DFT results

Task: estimate the HSE06 on r2SCAN geometries result for an O atom (bonded to 1 In, 1 Ga and 2 Zn; 3.16 Å from the defect) at interstitial H (charge +1; as a hydroxyl; nearest metals Ga at 2.4 Å, Ga at 2.5 Å, Zn at 2.7 Å, Ga at 3.0 Å and Ga at 3.1 Å) in InGaZnO4 in the amorphous phase (remark: such values missed their lab check; a learned potential made the glass).
Answer: ¹⁷O quadrupolar coupling constant C_Q 2.73 MHz

Task: estimate the r2SCAN+rVV10 result for an anatase TiO2 supercell of 12 formula units with 4 Ti replaced by Al and 2 O vacancies (SQS, no configurational averaging, zero stress, space group: P1) (remark: not checked against measurements).
Answer: average distance from Ti to its bonded neighbors 1.905 angstrom, minimum bond length around Ti 1.712 angstrom, ECN of Ti 5.1, largest deviation of Ti from its ideal lattice site 0.39 angstrom, average distance from Al to its bonded neighbors 1.832 angstrom and minimum bond length around Al 1.759 angstrom

Task: estimate the transition-state theory on r2SCAN+rVV10 result for the reaction Si-OH + HF → Si-F + H2O of one molecule with one Si-OH bond in amorphous SiO2 (OH/Si = 1/6, modeled as Si36O75H6) (scissile bond 1.62 Å, one site picked for a low-lying TS, Si reaction center bound to 4 O, departing O bound to 1 H and 1 Si at 118° from the scissile bond) (remark: not checked against measurements; the glass is a bond-switching model; the highest of 2 saddles; no tunnelling or back reaction).
Answer: log10(A/s⁻¹) at 25 °C (ZPE term included in A) 13.3, log10 of the reaction rate constant k in s⁻¹ at 400 °C, starting from the molecular precursor state beside the bond 5.9, log₁₀ k_eff (effective rate per bond in s⁻¹, equilibrium with 1 bar gas, 400 °C) 2.5, log10(A/s⁻¹) at 400 °C (ZPE term included in A) 12.8, log10 of the reaction rate constant k in s⁻¹ at 900 °C, starting from the molecular precursor state beside the bond 8.7 and log₁₀ k_eff (effective rate per bond in s⁻¹, equilibrium with 1 bar gas, 900 °C) 3.5

Q: What does RPBE//rev-vdW-DF2 give for the Mo(CH3)F5 + H → MoF5 + CH4 reaction with all species adsorbed on Mo(321) (remark: this method puts whole depositions too far uphill)?
A: The Δ_rE for separately adsorbed species is -1.06 eV.